Simulation summary

When a neutral V_S center (next to 3 Mo) in TaMoS2Se2 (space group P3m1, no. 156) (supercell size: 24 atoms) is calculated with DFT (LDA), the density of states within about 0.4 eV of the Fermi level is 0.467 states/eV per atom.
We ran r2SCAN+SOC on OsPt4 (space group R-3m, no. 166) and found that its density of states within about 0.4 eV of the Fermi level is 1.070 states/eV per atom.